Calculated properties

Formula  Symmetry  Case  Theory  Remark  Surface energy [J/m2]
MnFeNi2  I-4m2  (100) surface, 3.5 Å film  PBEsol  not the ground state  2.5
Pb2STe  C2/m  (010) surface plane, 17.6 Å film  PBEsol  -  0.3
tetragonal Pt2Si  -  (100) surface plane, 9.8 Å film  PET-OMat-S (machine-learned potential)  -  1.5
hexagonal WN  P-6m2  (11-20) surface plane, 8.6 Å film  PBEsol  doubtful: it includes the strain energy of another functional's geometry  2.4
beta-Y2Si2O7  -  (110) surface plane, 16.1 Å film  LDA  doubtful: it includes the strain energy of another functional's geometry  1.2
NiFe  R-3m  (11-20) surface plane, 7.4 Å film  EAM (force field)  -  1.9
ZrN  P6_3/mmc  (10-10) surface plane, 11.0 Å film  PBE  doubtful: it includes the strain energy of another functional's geometry  2.0
GaAlN2  Pmc2_1  (010) surface plane, 5.5 Å film  PBE  -  1.5
B2 HfRu  Pm-3m  (110) surface, 11.4 Å film  revPBE  doubtful: it includes the strain energy of another functional's geometry  2.1
SrRh2Ge2  I4/mmm  (101) surface plane, 3.9 Å film  PET-OMat-S (machine-learned potential)  -  1.1
CuPt-ordered GaAlAs2  R3m  (11-20) surface plane, 16.0 Å film  PET-OMat-S (machine-learned potential)  -  0.6
HfO2  Pca2_1  (100) surface plane, 10.5 Å film  SevenNet-l3i5+D3(BJ) (machine-learned potential)  -  1.6